Computed values

TaNbRu2 [#123]
functional: optB88-vdW
remark: doubtful: it includes the strain energy of another functional's geometry
energy of mixing from TaRu and NbRu in the P4/mmm structure: 0.840 meV/atom